Computed values

* AlScY6N8 in R-3m, no. 166, neutral N_i, calculated in a cell of 48 atoms: r²SCAN greatest distance moved by any host atom 0.981 angstrom
* SrBi2Al2O7 in R32, Ge substituting for Al, 1 in 8: DFT-LDA (remark: doubtful) net spin magnetic moment per cell 0.411 Bohr magnetons, largest local magnetic moment (spin contribution) 0.030 Bohr magnetons
* β-As2Te3: HSE06+D3(BJ) theoretical largest gap near EF 0.467 eV, theoretical energy separation between the highest filled and lowest empty states 0.467 eV; vs experiment: As2Te3 (amorphous): optical gap 0.83 eV (300 K, liquid quenched)
* TiSiC2 in R3m, no. 160, vanadium on the Ti site (site 2 of 2), 1 of 8 replaced: revTPSS (remark: doubtful: it includes the strain energy of another functional's geometry) substitutional energy 0.7 eV
* Cr2WMoN4 in P3m1, F substituting for N (site 3 of 8), 4.17% F: HSE (remark: doubtful: the cell isn't fully relaxed) mean density of states in a window of roughly ±0.4 eV centred on EF 0.335 states/eV per atom
* UPdSb2 in P4/nmm: rVV10 mean density of states in a window of roughly ±0.4 eV centred on EF 1.521 states/eV per atom, largest local magnetic moment (spin contribution) 1.839 Bohr magnetons
* Sc2Cu2Bi in P4/mbm, (101) surface, 10.0 Å film: GGA-PBEsol E_vac − EF 3.4 eV
* BeSiSb2 in I-42d, (110) surface, 6.1 Å film: GGA-PBEsol E_vac − EF 4.8 eV